Formula & Space group & Theory & Result & experimental value \\
\hline
cubic perovskite SrFeO3 & Pm-3m & DFT (LDA) & mean density of states in a window of roughly ±0.2 eV centred on E$_{F}$ 0.224 states/eV per atom; spin polarisation of the electronic states near the Fermi level -31.69 %; maximum local spin moment 2.551 μB & ordered moment = 2.7 μB (cubic perovskite, for Fe, 77 K, stoichiometric, helical order) \\
TiInF$_{4}$ & P-43m & MACE-MPA-0 (machine-learned potential) & lowest zone-center optical phonon frequency (negative if imaginary) -54.14 1/cm & - \\